wurtzite aluminum nitride (P6_3mc), Ti atom occupying an Al lattice site, charge -1, spin 1, about C3v symmetry, nucleus: Al with 4 N at 1.84 to 1.92 Å, 3.22 Å from the atom with the most spin, mean of 3 alike
functional: HSE06
remark: the isotropic part lacks core polarization
principal ²⁷Al hyperfine value (smallest in size): 1.93 MHz
principal ²⁷Al hyperfine value (middle in size): 2.65 MHz
principal ²⁷Al hyperfine value (largest in size): 2.98 MHz

alpha-aluminum oxide (R-3c), Ir atom occupying an Al lattice site, charge +2, spin 1, about C1 symmetry, nucleus: Al with 6 O at 1.79 to 2.12 Å, 2.89 Å from the atom with the most spin
functional: HSE06
remark: the isotropic part lacks core polarization
principal ²⁷Al hyperfine value (smallest in size): 3.89 MHz
principal ²⁷Al hyperfine value (middle in size): 4.14 MHz
principal ²⁷Al hyperfine value (largest in size): 7.19 MHz